Computed values

Compound & System & Functional & Remark & Result \\
\hline
(V_O + F) near the interface of β-Ga₂O₃(2̄01) with overlying amorphous SiO₂ & 1.0 Å from interface 1 on the β-Ga₂O₃ side & HSE06 & one site in one model; not checked against measurements & passivation reaction energy (negative if exothermic) exchanging atoms with F2 molecules (Fermi level at mid-gap of β-Ga2O3) -4.88 eV; passivation reaction energy (negative if exothermic) from HF, releasing 1/2 H2 (Fermi level at mid-gap of β-Ga2O3) -1.98 eV \\
N on O's site with added F near the interface of amorphous HfO2 on amorphous In2O3 & 5.5 Å into the amorphous In2O3 from interface 1 & r²SCAN & one site in one model; includes a wider rearrangement of the stack; an unsure charge correction; its depth differs with its charge; not checked against measurements & passivation reaction energy referenced to F₂ molecules, with the Fermi level at mid-gap of amorphous In₂O₃ (negative = exothermic) -3.05 eV; passivation reaction energy at the midgap Fermi level of amorphous In₂O₃, HF consumed and 1/2 H₂ formed (negative if exothermic) -0.23 eV \\
F-containing O vacancy near the interface of Al₂O₃ on an As-terminated In₀.₅Ga₀.₅As(001) surface & 5.2 Å deep in a-Al₂O₃ from interface 1 (top As-terminated (001) surface of In₀.₅Ga₀.₅As) & HISS & one site in one model; a lower structure may be missing; not checked against measurements & final-minus-initial energy of the passivation reaction, exchanging atoms with molecular F₂, at E_F = E_v + E_g/2 of In₀.₅Ga₀.₅As -5.60 eV; energy of passivation by HF with release of 1/2 H₂ (exothermic if negative), Fermi level at mid-gap of In₀.₅Ga₀.₅As -2.56 eV \\